Simulation summary

magnesium rhodium zinc silicide MgRh₄Zn₂Si [P4/mmm, No. 123] by DFT (r2SCAN) -> calculated E_gap 0.00 eV
LaY2As2 [P4/mbm] by r2SCAN+rVV10 -> calculated E_gap 0.00 eV
potassium tin bromide K₃Sn₂Br₇ [I4/mmm, No. 139] by hybrid DFT (HSE06) -> calculated E_gap 1.24 eV
Y-Pd-Pt compound Y₅Pd₂Pt [I4/mcm, No. 140] by DFT (r2SCAN) -> calculated E_gap 0.00 eV
CaMgB₆O₈(OH)₆·3H₂O [P2/c, No. 13] by hybrid DFT (HSE06) -> calculated E_gap 7.35 eV
LaYGeCl2 [P3m1] by hybrid DFT (HSE06) -> calculated E_gap 0.61 eV
C₁₈H₁₀Br₂N₂O₄ [P2₁/c, No. 14] by hybrid DFT (HSE06) -> calculated E_gap 1.93 eV
Mg4ZnGa [R-3m] by DFT (r2SCAN) -> calculated E_gap 0.00 eV
magnesium cobalt ruthenium phosphide MgCo₃Ru₃P₄ [P-6m2, No. 187] by DFT (r2SCAN) -> calculated E_gap 0.00 eV
NiSi64 [R-3m] by hybrid DFT (HSE06) -> calculated E_gap 0.89 eV
Ca-Ga-Sn compound Ca₃Ga₂Sn₄ [C2/m, No. 12] by DFT (r2SCAN) -> calculated E_gap 0.00 eV
AuSbTe2 [R-3m] by hybrid DFT (HSE06) -> calculated E_gap 0.00 eV
C₅H₅NICl (pyridine iodine monochloride) [P-1, No. 2] by hybrid DFT (HSE06) -> calculated E_gap 2.46 eV
Fe-Ni-Ir compound Fe₂Ni₂Ir [C2/m, No. 12] by DFT (r2SCAN) -> calculated E_gap 0.00 eV
Na₆O(SO₄)₂ [Fm-3m, No. 225] by hybrid DFT (HSE06) -> calculated E_gap 4.70 eV
V6O7F5 [P1] by hybrid DFT (HSE06) -> calculated E_gap 1.54 eV
Ca3AsP2 [P-62m] by hybrid DFT (HSE06) -> calculated E_gap 0.90 eV
sodium radium neptunium oxide NaRa₂NpO₆ [Fm-3m, No. 225] by DFT (r2SCAN) -> calculated E_gap 1.33 eV
CeCl₂F₄ [P2/m, No. 10] by hybrid DFT (HSE06) -> calculated E_gap 0.50 eV
MgCo₆As₂P₂ [Amm2, No. 38] by hybrid DFT (HSE06) -> calculated E_gap 0.00 eV
Na3YbF7 [Cm] by hybrid DFT (HSE06) -> calculated E_gap 0.11 eV
Co-Ni-Pt compound CoNi₂Pt [I-4m2, No. 119] by DFT (r2SCAN) -> calculated E_gap 0.00 eV
LiCO₂Br [Pmmn, No. 59] by hybrid DFT (HSE06) -> calculated E_gap 5.64 eV
La₂GeI₂ [R-3m, No. 166] by hybrid DFT (HSE06) -> calculated E_gap 0.70 eV